Simulation summary

| Formula | Symmetry | Case | Functional | Distance from As to Hf (the 3rd nearest Hf among the neighbors of As and of its starting site) [Å] | Stretching force constant between As and Hf (the 3rd nearest Hf among the neighbors of As and of its starting site) [eV/Å²] |
|---|---|---|---|---|---|
| monoclinic HfO$_2$ | P2$_1$/c | As$_{O}$ center, As relaxed away from the three-coordinate oxygen site, resembling a vacancy–interstitial complex, +1 charge state | r²SCAN | 3.17 | 0.9 |